Computed values

BaYNO(010) (Pca2$_1$), t$_{film}$ = 8.4 Å | SevenNet-0 (machine-learned potential) | surface energy γ: 0.28 J m⁻²
CaCu$_4$Zn$_4$(101) (I4/m), t$_{film}$ = 15.1 Å | DFT (r2SCAN) | surface energy γ: 1.28 J m⁻²